Compound & Space group & Method & Resistivity ρ at 300 K [micro-ohm cm] \\
\hline
Ta3W & Immm & PBEsol+SOC & 12.0 \\